At the DFT-r2SCAN level, Liᵢ× in ordered Ga₀.₈Al₀.₂P₀.₈As₀.₂ [I4̄] (30-atom supercell, referenced to the pure elements) shows a formation energy of 0.72 eV.